DFT results

When interstitial Cl in 3C-SiC in F-43m (in the lowest form on its migration path) is calculated with GGA-PBEsol (remark: a rival form or path lies close; not checked against measurements), the lowest principal value of the elastic dipole (positive if it expands the crystal) (charge +1, Fermi level at the valence band top) is 9.7 eV, the middle principal value of the elastic dipole (positive if it expands the crystal) (charge +1, Fermi level at the valence band top) is 13.1 eV and the highest principal value of the elastic dipole (positive if it expands the crystal) (charge +1, Fermi level at the valence band top) is 48.1 eV.